We ran DFT-r2SCAN on the niobium oxide Nb6O13 (C2/m) (spin-restricted) and found that its D_calc is 4.89 g cm⁻³, its E_coh per atom is 6.75 eV atom⁻¹ and its density of states at the Fermi level is 0.336 per eV per atom.
When the scandium titanium beryllium silicide Sc2TiBe3Si3 (P-62m) is calculated with DFT-r2SCAN, the mean atomic volume is 14.2 Å^3/atom.
We ran DFT-r2SCAN on Sc(OH)F2 (Pmc21) and found that its D_calc is 2.63 g cm⁻³, its energy above the convex hull of competing phases is 13 meV per atom and its E_coh per atom is 5.42 eV atom⁻¹.
When intermetallic Ba2Pd12In5 (R-3m) is calculated with DFT-r2SCAN, the computed band-gap energy is 0.00 eV.
When O5Si2Sr (Pmn21) is calculated with DFT-r2SCAN, the D_calc is 3.34 g cm⁻³, the energy above the convex hull of competing phases is 27 meV per atom and the E_coh per atom is 6.32 eV atom⁻¹.
We ran DFT-PBE on the scandium platinum silicide ScPtSi (P-62m) and found that its net spin moment is 0.00 Bohr magnetons per atom.
When Br2Ca4ClIn (Cmmm) is calculated with r2SCAN+rVV10, the mean atomic volume is 29.0 Å^3/atom.
We ran r2SCANh on As2Mg3Te2Zn2 (P-4m2) and found that its net spin moment is 0.00 Bohr magnetons per atom.
We ran DFT-PBE on Ca2CrNbO6 (P21/c) and found that its net spin moment is 0.00 Bohr magnetons per atom.
We ran r2SCAN+rVV10 on sodium hydrogen selenide (Ama2) and found that its D_calc is 2.33 g cm⁻³, its energy above the convex hull of competing phases is 25 meV per atom and its E_coh per atom is 2.74 eV atom⁻¹.
When Li3GaAl2O6 (C2/m) is calculated with DFT-r2SCAN, the r2SCAN electronic dielectric constant is 3.09.
We ran r2SCAN+rVV10 on the cesium thallium oxide CsTlO2 (R-3m) and found that its D_calc is 8.49 g cm⁻³, its energy above the convex hull of competing phases is 5 meV per atom and its E_coh per atom is 3.32 eV atom⁻¹.